Calculated properties

At the MACE-MPA-0 (machine-learned potential) level, Y2GaSnGe (space group Cm) shows a V/N of 24 Å³ per atom.
According to r2SCAN meta-GGA, AlPTe2Se2 (space group P1) has a V/N of 31 Å³ per atom.